Crystal; Symmetry; Functional; Result
Li4CoSbO6; C2; r²SCAN+U+rVV10; "shear modulus 79 GPa; Young's modulus 196 GPa"
ordered In0.5Al0.5O; Ima2; r²SCAN+rVV10; energy of formation -2.29 eV/atom
Ba3Mo2O9; R-3c; strained cells' stresses (r²SCAN); longitudinal modulus, as AMSET was given it 113 GPa
NbFeSi; Pnma; r²SCAN+rVV10; net moment 0.00 μB/atom